rev-vdW-DF2 predicts that an ordered monolayer of the carboxylic acid C12H25NO2 (R-COOH → RCOO* + H*, R = 11-aminoundecyl, H* on a surface anion) on bare monoclinic ZrO2(-111) (2.25 molecules per nm², 1 per cell) (remark: this kind of calculation missed its lab check; such tilts were far too large) has a tilt of the tails from the surface normal of 68 degrees.